Simulation summary

| compound | symmetry | functional | remark | result | experiment |
|---|---|---|---|---|---|
| tantalum titanium carbide Ta₃Ti₂C₅ | I4/mmm, No. 139 | LAK | - | average DOS within approximately ±0.2 eV of the Fermi level 0.280 states/eV per atom | - |
| FePd₃ intermetallic | P4/mmm, No. 123 | revPBE | not the ground state | average DOS within approximately ±0.2 eV of the Fermi level 0.746 states/eV per atom; average v_F 4.731 10⁵ m/s; spin polarisation near the Fermi level -40.87 %; largest single-site spin moment (m_max) 3.022 μB | FePd3 (AuCu3 type, Pm-3m): ordered moment = 2.73 μB (for Fe, literature value, atomic order possibly incomplete) |